Q: What does ωB97M-V//ωB97X-D3(BJ) give for gaseous CF3CF=CH2 (name: 2,3,3,3-tetrafluoropropene) (remark: the ion is at best metastable)?
A: The C 2p contribution to the orbital occupied by the extra electron at the optimized anion geometry is 79 %, the F 2p contribution to the orbital occupied by the extra electron at the optimized anion geometry is 7 %, the C 2s contribution to the orbital occupied by the extra electron at the optimized anion geometry is 5 %, the fraction of the excess-electron orbital not spanned by the occupied free-atom shells at the anion equilibrium geometry is 8 % and the r.m.s. radius of the attached electron's orbital in the geometry-optimised anion is 1.9 angstrom.

Q: What does HSE06 on r²SCAN+rVV10 geometries give for polar o-HfO₂ co-doped on the cation sublattice with In (6.25%) and Ta (6.25%) (stress-free, one quasi-random Hf28In2Ta2O64 cell, uniform polarization reversal with the polar and spacer layers swapping roles)?
A: The calculated bandgap (at the transition state) is 5.84 eV.

Task: estimate the r²SCAN+rVV10 result for the 180° domain wall parallel to (213̄0) in InN (wurtzite, P6_3mc) (an IDB* with a kink every 2½ cells, whose step moves those kinks, at +4% biaxial strain across the polar axis) (remark: not checked against measurements; one structure has almost no gap).
Answer: DW energy 194 mJ/m² and Peierls energy barrier for one-step translation of the whole domain wall 78.8 mJ/m²

Task: estimate the DFT (r2SCAN) result for the 13 O atoms (those within 4 Å of the defect) at interstitial H (charge -1; as H on metal; nearest metals Zn at 1.6 Å, Ga at 2.0 Å, Zn at 3.0 Å, Zn at 3.1 Å and In at 3.2 Å) in low-density amorphous InGaZnO₄ (5.53 g/cm³) (remark: not checked against measurements; a learned potential made the glass; usually not the lowest form at this charge; without the cell's charged background, about 0.2 eV higher per unit of positive charge).
Answer: average initial-state O 1s core-level binding energy shift relative to the same atoms in the defect-free structure -0.20 eV

Task: estimate the r²SCAN+rVV10 on rescaled rev-vdW-DF2 geometries result for the C_Mo defect 0.7 Å below the Mo(111) surface (C relaxes off the site) (remark: the same calculation in rev-vdW-DF2 missed its lab check on pure metals; a host atom moved far off its site; metastable, as a structure with a displaced host atom lies lower).
Answer: substitution energy of C for Mo (C referenced to gas-phase CH₄ minus 2 H₂, Mo to solid Mo) 2.40 eV and E_seg (vs. equivalent site 5.2 Å deep, negative when this site is preferred) -1.90 eV

Q: What does HSE06 on r²SCAN+rVV10 geometries give for polar orthorhombic (Pca21) HfO2 with Al on 3.12% of the cation sites, Sc on 3.12% of the cation sites and compensating vacancies on 1.56% of the O sites (stress-free, one quasi-random Hf30AlScO63 cell, uniform polarization reversal with oxygen crossing the cation planes, through Pbcm)?
A: The calculated bandgap (at the transition state) is 4.98 eV.

Task: estimate the ωB97X-D3(BJ) result for gaseous SiCl2(NCO)⁻ (singlet, anion of: dichloro(isocyanato)silicon).
Answer: zero-point energy correction 0.443 eV, harmonic wavenumber of the lowest-frequency vibration 21 1/cm and harmonic wavenumber of the highest-frequency mode 2356 1/cm

Q: What does binary-encounter-Bethe (BEB) theory on Hartree-Fock orbitals with an ωB97M-V threshold give for gaseous RuI2 (name: ruthenium diiodide) (remark: not checked against measurements; its ionization threshold is unsure; Hartree-Fock's electronic state may differ from DFT's)?
A: The total EI cross section (10 eV) is 0.154 Å², the total EI cross section (12 eV) is 1.67 Å², the total EI cross section (15 eV) is 4.56 Å², the total EI cross section (20 eV) is 8.29 Å², the total EI cross section (30 eV) is 12.4 Å² and the total EI cross section (50 eV) is 14.8 Å².

Task: estimate the r²SCAN+rVV10 result for wurtzite Al0.75Sc0.25N with As on 2.08% of the anion sites (stress-free, one quasi-random Al36Sc12N47As cell).
Answer: ε_⊥(0) relative to c at fixed strain 9.30 and ε_33^S (static) 12.43

Q: What does transition-state theory on rev-vdW-DF2//r²SCAN+rVV10 give for (cyclopentadienyl)tris(dimethylamido)hafnium adsorbed on a full inhibitor layer of 3-hexyne (bound by hexyne → C6H9* + ½ H2; 3.2 per nm²) on pristine Ru(0001) (1.57 nm² cell) (remark: not checked against measurements; with estimated vibrations)?
A: The 150 °C rate constant for desorption as the intact molecule, as log10(k/s⁻¹) is 11.8.

Q: What does r²SCAN on r²SCAN+rVV10 geometries give for a C atom (bonded to 3 H and Al; one of 2 alike) of intact adsorbed AlMe2(OiPr) on amorphous SiO₂ with a surface Si-CH₃ density of 4.1 nm⁻² (coverage 0.69 per nm²) (remark: one small patch, and a learned potential made the glass)?
A: The ground-state Bader charge of C is -0.77 e, the Bader charge on C in the core-hole state, including the charge of the hole is -1.42 e, the change in adsorbate Bader electron population from the ground state to the core-hole state (overestimates electron transfer) is 0.12 and the initial-state ΔBE(C 1s) range across like atoms (max − min) is 0.25 eV.

Q: What does transition-state theory on r²SCAN+rVV10 give for a single Cu adatom on 1L-MoTe₂ (remark: this method missed its lab check on barriers)?
A: The adatom hop rate per path along the easy diffusion direction at 25 °C is 1.8e+06 s⁻¹, the adatom hop rate per path along the easy diffusion direction at 100 °C is 3.7e+07 s⁻¹, the adatom hop rate per path along the easy diffusion direction at 250 °C is 1.2e+09 s⁻¹ and the adatom hop rate per path along the easy diffusion direction at 400 °C is 7.8e+09 s⁻¹.